Computed values

compound  space group  case  functional  remark  result  experiment
LiNbO3-type ZnSnO3  R3c  -  GW (G0W0@r2SCAN)  -  theoretical bandgap energy 3.6 eV  band gap 3.4 eV
RbNa₂I₃  Immm  -  r2SCAN+rVV10  -  magnitude of CQ(Na) 1.24 MHz; max. NQR freq. (Na) 0.644 MHz  -
ZrAu₂Al₂  P4/nmm  -  r²SCAN  -  lightness in the CIE L*a*b* color space 75; color coordinate a* -1; b* (CIELAB color) 1; CIE 1976 a,b chroma 1  -
Y₂RuPt₃Si₄  P4̄m2  99Ru Mössbauer spectroscopy  r²SCAN  -  isomeric shift of ruthenium referred to Ru metal -0.39 mm/s; quadrupole coupling eQV_zz at the Ru site -0.23 mm/s; electric field gradient (EFG) Vzz at ruthenium nuclei -3.02 ×10²¹ V/m²; η of the EFG at Ru 0.00  -
Rh₈Al  I4/mmm  -  r²SCAN  -  magnetic polarization J 0.18 T; spin polarization at EF -13 %  -
double perovskite Ba₂HoOsO₆  -  -  r2SCAN shifted to the HSE06 gap  4f levels left out  RI (long-wavelength limit) 2.22; high-frequency dielectric constant ε∞ 4.91; RI at 589 nm 2.38; E_onset (direct absorption, α = 1/μm) 2.79 eV; theoretical onset–gap separation (E_onset − E_gap) 0.90 eV; E_onset (direct absorption, α = 10/μm) 2.88 eV  -
TiMnFeSb  F-43m  -  r²SCAN  -  Mn–Sb nearest-neighbor distance 2.71 angstrom; Ti–Fe nearest-neighbor distance 2.71 angstrom; Ti–Mn nearest-neighbor distance 2.71 angstrom  -
Li₄MnFe₃O₈  C2/m  -  r2SCAN+U shifted to the HSE06 gap  -  RI (long-wavelength limit) 2.12; high-frequency dielectric constant ε∞ 4.49; RI at 589 nm 2.28; birefringence in the long-wavelength limit 0.278; double refraction for 589 nm light 0.432; E_onset (direct absorption, α = 1/μm) 2.33 eV  -
C₁₄H₁₆N₂  P2₁/c  -  r2SCAN+rVV10  -  theoretical bandgap energy 3.2 eV  -
Mn2FeSnO6  P1  -  r2SCAN+U  -  E_above_hull 73 meV per atom; volumetric mass density 5.71 g/cc; E_form (SOC) -1.875 eV/atom  -
Nb₆CP₂  C2/m  -  r²SCAN  -  Nb 4d orbital occupancy per atom 4.2; centroid of the occupied Nb 4d PDOS (EF = 0) -2.82 eV; C 2p orbital occupancy per atom 3.2; centroid of the occupied C 2p PDOS (EF = 0) -4.51 eV; P 3p orbital occupancy per atom 3.5; centroid of the occupied P 3p PDOS (EF = 0) -5.00 eV  -
C₁₄H₁₀CuN₂O₁₁Sr  P1̄  -  HSE  -  theoretical Eg^dir 3.53 eV  -